Simulation summary

Compound, Space group, Method, Theoretical band gap [eV]
Al5GaPAs2Sb3, Cm, mBEEF, 1.2